DFT results

At the HSE06 (partly with r²SCAN force constants) + T-matrix and Boltzmann transport level, B incorporated on the Be sublattice in alpha-BeO (q = +1, defect density 1×10²⁰ cm⁻³, without phonon-carrier scattering, orientational average) (remark: the same calculation in r2SCAN missed its lab check on dopants that give free carriers) shows a lattice thermal conductivity at 300 K (with only the defect's mass change) of 378 W/(m K). At the HSE06 (partly with r²SCAN force constants) + T-matrix and Boltzmann transport level, As on Zn's site in wurtzite ZnO (P63mc) (charge +1, no free-carrier scattering, 1e20 defects/cm³) (remark: the same calculation in r2SCAN missed its lab check on dopants that give free carriers; the defect's scattering is probably a little low) shows a lattice thermal conductivity at 300 K (perpendicular to c) of 25.4 W/(m K) and a lattice thermal conductivity at 300 K (along c) of 26.8 W/(m K). At the PBEsol (partly with r²SCAN force constants) + T-matrix and Boltzmann transport level, Ta incorporated on the Ga sublattice in monoclinic Ga2O3 (defect density 1e20 cm⁻³, oct. Ga site, defect charge +2, no ph-e scattering, b < c < a setting) (remark: the same calculation in r2SCAN missed its lab check on dopants that give free carriers; the defect's scattering is probably a little low) shows a lattice thermal conductivity at 300 K (along a) of 9.62 W/(m K), a lattice thermal conductivity at 300 K (along b) of 15.5 W/(m K) and a lattice thermal conductivity at 300 K (perpendicular to a and b) of 12.3 W/(m K). According to r²SCAN + T-matrix and Boltzmann transport, a substitutional Br dopant in c-Si (charge state +1, free-carrier scattering neglected) (remark: this method missed its lab check on dopants that give free carriers; rough, as its electronic state depends on the k-points) has a lattice thermal conductivity at 300 K (1e17 defects/cm³) of 163 W/(m K), a lattice thermal conductivity at 300 K (1e18 defects/cm³) of 155 W/(m K), a lattice thermal conductivity at 300 K (1e19 defects/cm³) of 124 W/(m K) and a lattice thermal conductivity at 300 K (1e20 defects/cm³) of 62.5 W/(m K).